In2Ga3P4As in Cm, [100] axis strained by +2%, remaining dimensions unchanged / GGA-PBEsol / energy relative to the unstrained cell: 3.748 meV/atom / uniaxial stress, positive in tension: 2.735 GPa
hafnium titanium carbide (HfTi2C2) in P3m1, at p = 2.5 GPa / r²SCAN / density of states within about 0.2 eV of the Fermi level: 0.347 states/eV per atom
intermetallic PtPd2Au in P4/mmm, +2% equibiaxial strain in (001) / GGA-PBEsol (remark: doubtful) / energy relative to the unstrained cell: 5.180 meV/atom
intermetallic FeCoPtNi5 in Pmm2 / PET-OMat-S (machine-learned potential) / formation energy: -0.07 eV per atom
intermetallic Ta16AgAu in C2/m / PET-MAD-S 1.6 (machine-learned potential) / volume: 17.9 Å³ per atom
intermetallic NiAuZn10 in Imm2 / PET-OMat-S (machine-learned potential) / lowest optical phonon at the zone centre (negative if imaginary): 59.03 cm⁻¹
intermetallic PtRhCo8 in P4/m / GGA-PBEsol / density of states within about 0.2 eV of the Fermi level: 1.188 states/eV per atom / spin polarisation near the Fermi level: -61.67 % / largest spin moment on one atom: 1.693 μB
Ti5TaPt6 in Cmmm / PET-OMat-S (machine-learned potential) / volume: 15.7 Å³ per atom
Cs4Cu2PBi in Amm2 / GGA-PBEsol (remark: doubtful) / mean electron effective mass: 0.29 electron masses
Ag2ZnSnOTe3 in Cm / GGA-PBEsol / volume: 26.0 Å³ per atom
Ge8SiC7 in P3m1, at 1.5 GPa / GFN1-xTB (tight binding) / density of states within about 0.4 eV of the Fermi level: 0.247 states/eV per atom
Zr2NbS3Te3 in P3m1 / SOGGA (remark: doubtful: it includes the strain energy of another functional's geometry) / formation energy: -1.01 eV per atom
strontium calcium copper oxide (SrCaCu4O4) in I-4m2 / LDA / hole mass (harmonic mean over directions): 0.673 m_e
PdNi2CuIn6 in Pm / r²SCAN / density: 8.710 g/cm³ / mean distance to the nearest neighbour: 2.675 Å / lattice constant a: 5.389 Å / lattice constant b: 4.465 Å / lattice constant c: 7.735 Å / β of the conventional cell: 90.24 °
HfSn2SSe5 in P3m1 / BEEF-vdW / theoretical band gap: 0.68 eV
La4Cu4O4SSe3 in P4mm / GGA-PBEsol / hole mass (harmonic mean over directions): 0.586 m_e
C12H12N2Te2 in P-1, [001] axis strained by +2.4%, remaining dimensions unchanged / HSE06+D3(BJ) / mean electron effective mass: 1.15 electron masses
intermetallic Co3Ag2Cu2 in I4mm / GGA-PBEsol / density of states within about 0.2 eV of the Fermi level: 0.914 states/eV per atom / spin polarisation near the Fermi level: -65.98 % / largest spin moment on one atom: 1.663 μB
intermetallic Sr3LiPd3 in Cmcm, sheared by +3.6% between the [010] and [100] axes / LDA / density of states within about 0.4 eV of the Fermi level: 0.417 states/eV per atom
scandium magnesium zinc oxide (Sc6MgZnO2) in Fm-3m, +0.8% equibiaxial strain in (110) / GGA-PBEsol / volume: 17.0 Å³ per atom
ZnCd4S3Se2 in R3m / r²SCAN / density: 4.995 g/cm³ / mean distance to the nearest neighbour: 2.521 Å / lattice constant a: 4.160 Å / lattice constant c: 51.18 Å / mean distance from the Zn site to its 4 nearest neighbours: 2.496 Å
indium aluminum antimonide (InAlSb2) in R3m, +2% equibiaxial strain in (0001) / rev-vdW-DF2 (remark: without LO-TO splitting) / highest zone-center phonon frequency: 292 cm⁻¹
intermetallic ScAgZnAl in F-43m, at the lattice parameters of ScCuZnAl / HSE06 / density of states within about 0.2 eV of the Fermi level: 0.237 states/eV per atom / mean Fermi velocity: 9.839 10⁵ m/s / shear modulus (Hill average): 53.59 GPa / Young's modulus (Hill average): 142.7 GPa / elastic constant C11: 174.3 GPa / elastic constant C12: 123.8 GPa
strontium magnesium silver arsenide (Sr3Mg2Ag2As4) in P-3m1 / HSE06 / formation energy: -0.99 eV per atom